Simulation summary

CsRbAuBr (F-43m) / OFR2 / formation energy per atom: -1.09 eV per atom
Al₂GeTe (I-42d), sheared by +2.25% between the [100] and [001] axes / B3LYP+SOC / theoretical smallest direct gap: 2.078 eV
InLaPt₄ (F-43m) / r2SCAN / formation energy per atom: -0.90 eV per atom
MgTiZn (P4/nmm) / MACE-MPA-0 (machine-learned potential) (remark: doubtful: it relaxed to a cell whose proportions differ from the given one's by over 8%) / formation energy per atom: -0.11 eV per atom
K2NiF4-type Rb2MgF4 (I4/mmm), +3% uniaxial strain along [100], other dimensions held / DD-PBE0 (remark: doubtful: the differences between the cells may be largely numerical noise or rounding) / theoretical energy gap: 11.83 eV
Pt₃Se₄Te₂ (C2/m) / optB88-vdW / cell volume per atom: 24.0 Å³/atom
ordered Cs₀.₅Rb₀.₅BiS₂ (C2), sheared by +1.2% between the [100] and [010] axes / PET-OMat-S (machine-learned potential) / ΔE vs. the undeformed cell: 0.093 meV atom⁻¹ / shear stress τ: 0.067 GPa
AgIn (I4₁/amd) / PET-OMat-S (machine-learned potential) / cell volume per atom: 21.2 Å³/atom